{"formula": "sodium strontium vanadium fluoride (NaSrVF6)", "sg": "P312", "case": "Sr_i^{0} defect, 27-atom cell, from the pure elements", "xc": "GGA-PBEsol", "E_f [eV]": -1.30}
{"formula": "rubidium thallium iodide (RbTl3I4)", "sg": "Cmmm", "case": "V_I^{0} defect (next to 1 Rb and 5 Tl), 32-atom cell, from the pure elements", "xc": "HSE", "remark": "doubtful: it includes the strain energy of another functional's geometry", "E_f [eV]": 3.09}
{"formula": "intermetallic RuRh3Al4", "sg": "Pmmm", "case": "V_Ru^{0} defect, 32-atom cell, from the pure elements", "xc": "MS0", "remark": "doubtful: it includes the strain energy of another functional's geometry", "E_f [eV]": 2.50}
{"formula": "intermetallic ScCu8Sn3", "sg": "P3m1", "case": "V_Sn^{0} defect (next to 12 Cu and 4 Sn), 36-atom cell, from the pure elements", "xc": "GGA-PBEsol", "E_f [eV]": 0.25}
{"formula": "Ca2Pb", "sg": "Pnma", "case": "neutral Ca vacancy (4-fold site), 24-atom cell, Pb-rich", "xc": "HSE", "remark": "doubtful: it includes the strain energy of another functional's geometry", "E_f [eV]": 0.73}
{"formula": "intermetallic La5Ru3Al2", "sg": "I213", "case": "V_Al^{0} defect, 40-atom cell, from the pure elements", "xc": "r²SCAN", "E_f [eV]": 1.77}
{"formula": "intermetallic AuCu4", "sg": "C2/m", "case": "Au_Cu^{0} defect, 30-atom cell, Au-rich", "xc": "GGA-PBEsol", "remark": "doubtful: it relaxed to a cell whose proportions differ from the given one's by over 8%", "E_f [eV]": 0.09}
{"formula": "indium gallium aluminum nitride (InGa3Al2N6)", "sg": "P2", "case": "V_Ga^{0} defect (site 2 of 2), 24-atom cell, from the pure elements", "xc": "r2SCAN+D3(BJ)", "remark": "doubtful: it includes the strain energy of another functional's geometry", "E_f [eV]": 7.33}
{"formula": "Pb8Se3Te5", "sg": "P2/m", "case": "neutral Se interstitial, 32-atom cell, from the pure elements", "xc": "r2SCAN+rVV10", "E_f [eV]": 1.68}
{"formula": "CsLaSTe", "sg": "R3m", "case": "V_Cs^{0} defect, 28-atom cell, from the pure elements", "xc": "r2SCAN+rVV10", "E_f [eV]": 3.34}
{"formula": "Fe4RhNi3", "sg": "Pmma", "case": "neutral Rh-on-Ni antisite (site 3 of 3), 32-atom cell, from the pure elements", "xc": "PET-OMat-S (machine-learned potential)", "E_f [eV]": 0.19}
{"formula": "hafnium tantalum molybdenum silicide (Hf2TaMoSi2)", "sg": "Pmn21", "case": "V_Hf^{0} defect (9-fold site), 24-atom cell, from the pure elements", "xc": "MACE-MPA-0 (machine-learned potential)", "E_f [eV]": 4.04}
{"formula": "KLaGeS4", "sg": "P21", "case": "V_S^{0} defect (site 4 of 4), 28-atom cell, from the pure elements", "xc": "GGA-PBEsol", "E_f [eV]": 1.73}
{"formula": "intermetallic Pt2Cu3Al2", "sg": "R3m", "case": "V_Al^{0} defect (next to 6 Al and 6 Cu), 28-atom cell, from the pure elements", "xc": "r²SCAN", "E_f [eV]": 1.32}
{"formula": "CrAl", "sg": "P4/nmm", "case": "neutral Cr vacancy, 32-atom cell, Al-rich", "xc": "LAK", "remark": "doubtful: it includes the strain energy of another functional's geometry", "E_f [eV]": -2.53}
{"formula": "intermetallic Ca3Ga4Al2", "sg": "C2/m", "case": "C_i^{0} defect, 27-atom cell, from the pure elements", "xc": "r2SCAN-L", "remark": "doubtful: it includes the strain energy of another functional's geometry", "E_f [eV]": 1.50}
{"formula": "Cd4Hg3S6Se", "sg": "R3m", "case": "V_Cd^{0} defect (site 2 of 4), 42-atom cell, from the pure elements", "xc": "BEEF-vdW", "remark": "doubtful: it includes the strain energy of another functional's geometry", "E_f [eV]": 3.57}
{"formula": "zirconium iron silicide (ZrFe10Si2)", "sg": "C2/m", "case": "V_Si^{0} defect, 26-atom cell, from the pure elements", "xc": "r2SCAN+rVV10", "remark": "doubtful: it includes the strain energy of another functional's geometry", "E_f [eV]": 3.67}
{"formula": "Ca2GeP2", "sg": "Cmc21", "case": "neutral Li interstitial, 30-atom cell, from the pure elements", "xc": "HSE", "remark": "doubtful: it includes the strain energy of another functional's geometry", "E_f [eV]": 0.39}
{"formula": "ZrS2I2", "sg": "C2/m", "case": "I_S^{0} defect (site 1 of 2), 30-atom cell, from the pure elements", "xc": "MACE-MPA-0+D3(BJ) (machine-learned potential)", "E_f [eV]": 0.40}
{"formula": "Hf2CSi", "sg": "P63/mmc", "case": "neutral Hf vacancy, 32-atom cell, from the pure elements", "xc": "SOGGA", "remark": "doubtful: it includes the strain energy of another functional's geometry", "E_f [eV]": 5.57}
{"formula": "Pb2SnSeTe2", "sg": "P3m1", "case": "neutral Se-on-Sn antisite, 24-atom cell, from the pure elements", "xc": "r²SCAN", "E_f [eV]": 1.87}
{"formula": "zirconium tantalum vanadium germanide (ZrTaV2Ge2)", "sg": "P4mm", "case": "v_Ge^{0} defect (next to 4 Ta, 4 V and 1 Zr), 24-atom cell, from the pure elements", "xc": "r²SCAN", "E_f [eV]": 4.09}
{"formula": "YAgSeTe", "sg": "Cmm2", "case": "Se_Ag^{0} defect, 32-atom cell, from the pure elements", "xc": "r²SCAN", "E_f [eV]": 1.09}